First-principles data

r2SCAN meta-GGA run on TiNb4 [C2/m] finished: mean density of states in a window of roughly ±0.2 eV centred on EF = 1.376 states/eV per atom
LDA (VWN) run on HoIn₃ [Pm3̄m] finished: mean density of states in a window of roughly ±0.2 eV centred on EF = 4.549 states/eV per atom, average electron speed at the Fermi level = 0.789 10⁵ m/s, near-EF spin polarization = -89.42 %, maximum site-projected spin moment = 3.527 μB; vs experimental value: ordered moment 9 μB (for Ho, 4.2 K)
HSE12s run on Ti₂TaNi₂Al₅(100) surface [P4/mbm], thickness t = 12.9 Å finished: mean density of states in a window of roughly ±0.2 eV centred on EF = 0.343 states/eV per atom
r2SCAN+SOC run on BaAu3Ge [I4mm], (100) surface, 9.5 Å film finished: mean density of states in a window of roughly ±0.2 eV centred on EF = 0.456 states/eV per atom
MS1 run on Hf₆ZnSn₂ [P6̄2m] finished: mean density of states in a window of roughly ±0.2 eV centred on EF = 0.793 states/eV per atom
r2SCAN meta-GGA run on Pt₇Cu₅(010) surface [C2/m], thickness t = 12.1 Å finished: mean density of states in a window of roughly ±0.2 eV centred on EF = 1.036 states/eV per atom
DFT (PBEsol) run on Fe8Si [I4/mmm] (remark: doubtful) finished: mean density of states in a window of roughly ±0.2 eV centred on EF = 1.331 states/eV per atom, near-EF spin polarization = 4.78 %, maximum site-projected spin moment = 0.900 μB
DFT (PBEsol) run on ScZrCu₄Ga₂(112̄0) surface [P6̄m2], thickness t = 10.4 Å finished: mean density of states in a window of roughly ±0.2 eV centred on EF = 0.652 states/eV per atom
r2SCAN meta-GGA run on Rh₇In₃ [C2/m] finished: mean density of states in a window of roughly ±0.2 eV centred on EF = 0.977 states/eV per atom
HSE06 hybrid DFT run on Zr₃Cr₂N₅(100) surface [C2/m], thickness t = 4.4 Å finished: mean density of states in a window of roughly ±0.2 eV centred on EF = 0.188 states/eV per atom, near-EF spin polarization = -69.17 %, maximum site-projected spin moment = 2.472 μB
DFT-LDA run on Zr₂TaFe(110) surface [P4mm], thickness t = 6.6 Å finished: mean density of states in a window of roughly ±0.2 eV centred on EF = 1.149 states/eV per atom, maximum site-projected spin moment = 0.002 μB
BEEF-vdW run on TaPtS₂Se₂ [Cm], nanosheet, layer count 2 finished: mean density of states in a window of roughly ±0.2 eV centred on EF = 0.668 states/eV per atom